formula  symmetry  theory  K/G  longitudinal wave speed cL [km s⁻¹]  transverse acoustic velocity [km s⁻¹]  average sound velocity [km s⁻¹]  ΘD [K]  minimum lattice thermal conductivity [W/(m·K)]
BaGa2O4  P63  r2SCAN  2.22  4.99  2.65  2.96  352  0.91
Ba3B2S6  C2/c  r2SCAN+rVV10  1.85  4.18  2.34  2.61  261  0.56